Computed values

K3Tl3ZnF8 [R-3m]
functional: r²SCAN
3d-projected electron count per Zn site in the occupied bands: 10
centroid of the occupied Zn 3d PDOS (E_VBM = 0): -3.19 eV
2p-projected electron count per F site in the occupied bands: 5.7
centroid of the occupied F 2p PDOS (E_VBM = 0): -2.24 eV

hexagonal AgIn [P-6m2, No. 187]
functional: r²SCAN
4d-projected electron count per Ag site in the occupied bands: 9.8
silver 4d band centre (filled states only, Fermi level at zero): -5.30 eV
5s-projected electron count per In site in the occupied bands: 1.3
indium 5s band centre (filled states only, Fermi level at zero): -5.60 eV
5p-projected electron count per In site in the occupied bands: 2.2
indium 5p band centre (filled states only, Fermi level at zero): -3.74 eV